Calculated properties

- Ag2 Au4 Zn5 in #12: r2SCAN colour parameter L* 92, a* coordinate in CIELAB color space 0.00, CIELAB yellow-blue coordinate b* 4, metric chroma C*ab 4
- LaAg(SO4)2 in P-1: r2SCAN enthalpy of formation -2.0 eV per atom
- Cr1 P2 V1 in #26: r2SCAN average net Bader charge per V atom 1.21 e, average net Bader charge per Cr atom 1.02 e, average net Bader charge per P atom -1.12 e
- Yb2AlGe3 in Pnma: r2SCAN calculated band-gap energy 0.0 eV
- Cs2SiO2(OH)2 in P-1: r2SCAN electron density-of-states effective mass 0.44 mₑ, Nc at 300 K 7.4e+18 per cm³, splitting between the lowest and second-lowest conduction bands 0.90 eV, hole mass 9.8 mₑ, valence-band density-of-states effective mass 11 mₑ, Nv at 300 K 9.5e+20 per cm³
- Ba6Mg11F34 in P-1: r2SCAN second-order elastic constant C11 120 GPa, second-order elastic constant C12 46.7 GPa, second-order elastic constant C13 37.8 GPa, second-order elastic constant C22 132 GPa, second-order elastic constant C23 36.5 GPa, second-order elastic constant C33 119 GPa
- antiperovskite Mn3InN: r2SCAN net spin moment 0.7 μ_B/atom; vs experimental value: saturation moment per atom = 0.618 μB (perovskite, ferromagnetic, per Mn atom)
- Ca3MgS4 in P4/mmm: r2SCAN electron density-of-states effective mass 0.77 mₑ, Nc at 300 K 1.7e+19 per cm³, splitting between the lowest and second-lowest conduction bands 0.56 eV, hole mass 0.98 mₑ, valence-band density-of-states effective mass 1.5 mₑ, Nv at 300 K 4.7e+19 per cm³
- Ni3 Pt4 Sn1 in #139: r2SCAN magnitude of the spin contribution to the platinum magnetic moment in the presence of SOC 0.22 μ_B, total spin magnetic moment with spin-orbit coupling 3.10 μB per formula unit
- CdSO3 in P21/c: r2SCAN V/N 14 A^3/atom
- C2 Nb1 P2 V3 in #156: r2SCAN shear elastic modulus 156 GPa, E-modulus 384 GPa, negative ratio of transverse to axial strain 0.23, ρ_calc 5.89 g/cm³, bulk modulus under hydrostatic loading 234 GPa, Ranganathan–Ostoja-Starzewski anisotropy index 0.33
- Au1 Ir1 Ti2 in #123: r2SCAN DOS at EF with SOC 0.83 per eV per atom